First-principles data

HSE06 hybrid DFT gives the Zr_Al defect in corundum (alumina) (M_tot = 0 μ_B at q = +1, M_tot = 1 μ_B at q = 0) a mass-weighted displacement ΔQ between charge states +1 and 0 of 1.12 amu^½ Å and a max. atomic displacement, +1/0 of 0.09 Å.
HISS predicts that the Ag_Hf defect in HfZrO4 (HZO) (space group Pc, #7) (M_tot = 1 μ_B at q = 0, M_tot = 0 μ_B at q = -1) has a mass-weighted displacement ΔQ between charge states 0 and -1 of 2.41 amu^½ Å and a max. atomic displacement, 0/-1 of 0.23 Å.
HISS predicts that a nearest-neighbor Ga_Zn–V_In pair in InGaZnO4 (IGZO) (space group P2/m, #10) (cation-ordered structure, In site coordinated by 6 O, average distance 2.19 Å, total magnetic moment 2 μB for q = +2 and 1 μB for q = +1) (remark: the same atoms are lower as another defect) has a mass-weighted displacement ΔQ between charge states +2 and +1 of 3.09 amu^½ Å and a max. atomic displacement, +2/+1 of 0.21 Å.